| Compound | Space group | System | Method | Remark | Result |
|---|---|---|---|---|---|
| ZnSe (zinc monoselenide) | - | Co_Zn | r2SCAN with HSE06 band edges | further charges may be stable | emission width at 300 K (hole capture at charge -1) 0.25 eV |
| HfO2 | - | C migration by the interstitial mechanism, polar orthorhombic, charge +4 | RPA+ on HSE06's orbitals | this method missed its lab check | migration barrier (along [0 0 1]) 0.82 eV |
| Cu2HgSnSeS3 | Cm | Al_Sn, under the most favorable growth conditions for the defect | r2SCAN with HSE06 band edges | - | formation energy with Fermi level in mid gap 0.65 eV |
| InGa2N3 | Cmc2_1 | Mg_Ga | r2SCAN with HSE06 band edges | further charges may be stable | unpaired electrons (charge 0) 1; unpaired electrons (charge -1) 0.00 |
| (100)-oriented SrSiN2 surface | P2_1/c | top layer Sr, then 2 N, from the bulk band edges | r2SCAN | - | electron affinity -1.19 eV |
| Bi3(TeO6)(BO3) | P6_3 | Si_B, under the most favorable growth conditions for the defect | r2SCAN with HSE06 band edges | - | formation energy with Fermi level at valence band top (charge +1) 0.74 eV; formation energy with Fermi level at valence band top (charge 0) 3.71 eV; formation energy with Fermi level at valence band top (charge -1) 6.38 eV |
| (001)-oriented Sn2Te5 surface | C2/m | top layer a half layer of Te, then Te and Sn | r2SCAN+rVV10 | - | surface energy 0.28 J/m² |
| LuYO2(O2) | Cm | (100)-oriented surface, top layer O, then O and Y | r2SCAN | - | work function 6.16 eV |